Simulation summary

r²SCAN predicts that zirconium tungstate [Pmn2₁, #31] (remark: signs depend on the cell's orientation) has a piezoelectric strain coefficient (d15) of 31.4 pC/N, a piezoelectric strain coefficient (d24) of 2.7 pC/N, a piezoelectric strain coefficient (d31) of 3.8 pC/N, a piezoelectric strain coefficient (d32) of -2.6 pC/N and a piezoelectric strain coefficient (d33) of 2.8 pC/N.
r²SCAN gives half-Heusler ZrRuTe (remark: signs depend on the cell's orientation) a piezoelectric strain coefficient (d14) of -11.0 pC/N.
r²SCAN predicts that LaYSb2O8 [I-4] (remark: signs depend on the cell's orientation) has a piezoelectric strain coefficient (d14) of -3.4 pC/N, a piezoelectric strain coefficient (d15) of 0.0 pC/N, a piezoelectric strain coefficient (d31) of 0.1 pC/N and a piezoelectric strain coefficient (d36) of -2.2 pC/N.
r2SCAN+U and HSE06 predicts that Sc2VMoO6 [R3] (remark: signs depend on the cell's orientation) has a piezoelectric strain coefficient (d11) of -1.6 pC/N, a piezoelectric strain coefficient (d14) of -2.8 pC/N, a piezoelectric strain coefficient (d15) of -11.5 pC/N, a piezoelectric strain coefficient (d22) of -3.3 pC/N, a piezoelectric strain coefficient (d31) of -1.1 pC/N and a piezoelectric strain coefficient (d33) of 2.7 pC/N.